Calculated properties

* reaction C₂H₄* → 2 CH₂* on Si-terminated NiSi₂(111) precovered with 15.6 Si per nm², cell cross-section 1.15 nm^2: rev-vdW-DF2 (remark: the surface itself rearranges) r‡(C–C), breaking bond 2.23 Å, magnitude of the imaginary frequency at the transition state in the rigid-slab approximation 408 cm^-1, net atomic Bader charges summed over the adsorbate in the transition state -1.55 e, ΔE_ZPE‡ for the forward reaction -0.11 eV